Formula & Symmetry & System & Theory & Result & measured \\
\hline
Ba3TiS5 & I4/mcm, no. 140 & - & r²SCAN+rVV10 & density ρ 4.19 g cm⁻³; formation energy with respect to competing phases -13 meV atom⁻¹; cohesive energy per atom 5.22 eV per atom & - \\
Ca3MgPb2 & I-42d, no. 122 & - & r2SCAN meta-GGA & density ρ 4.56 g cm⁻³; formation energy with respect to competing phases 77 meV atom⁻¹; cohesive energy per atom 2.84 eV per atom & - \\
NbReO5Cl2 & P1, no. 1 & - & r²SCAN+rVV10 & density ρ 3.92 g cm⁻³; formation energy with respect to competing phases 51 meV atom⁻¹; cohesive energy per atom 5.41 eV per atom & - \\
AlCrVO7 & P-1, no. 2 & - & r2SCAN meta-GGA & density ρ 3.16 g cm⁻³; formation energy with respect to competing phases -25 meV atom⁻¹; cohesive energy per atom 5.57 eV per atom & - \\
Co4Mn5S8Cl2 & P-4m2, no. 115 & - & r²SCAN+rVV10 & density ρ 3.63 g cm⁻³; cohesive energy per atom 4.30 eV per atom & - \\
Lu2Os3Al & P6_3/mmc, no. 194 & treated as non-magnetic & r2SCAN meta-GGA & density ρ 15.15 g cm⁻³; cohesive energy per atom 6.58 eV per atom; total density of states (TDOS) at EF 0.87 per eV per atom & - \\
Cs2HgMnCl6 & Fm-3m & - & r²SCAN+U & density ρ 4.28 g cm⁻³ & - \\
Sr2SnS4 & Ama2 & - & DFT (PBE) & density ρ 3.60 g cm⁻³; formation energy with respect to competing phases 28 meV atom⁻¹; cohesive energy per atom 4.07 eV per atom & Sr2SnS4 (orthorhombic): density 3.76 g/cm³ (calculated from X-ray cell) \\
Mn3OF5 & C2/m, no. 12 & - & r²SCAN+U & density ρ 4.07 g cm⁻³; formation energy with respect to competing phases 21 meV atom⁻¹ & - \\
Mg6Ni8Zn8Ge7 & Fm-3m, no. 225 & - & r2SCAN meta-GGA & density ρ 6.47 g cm⁻³; cohesive energy per atom 3.14 eV per atom; total density of states (TDOS) at EF 0.291 per eV per atom & - \\
SrPtCd & Pnma & - & r2SCAN meta-GGA & density ρ 9.01 g cm⁻³; formation energy with respect to competing phases -32 meV atom⁻¹; cohesive energy per atom 3.60 eV per atom; total density of states (TDOS) at EF 0.34 per eV per atom & - \\
Cs2NiSnCl6 & Fm-3m & - & r²SCAN+rVV10 & density ρ 3.94 g cm⁻³; cohesive energy per atom 3.46 eV per atom & - \\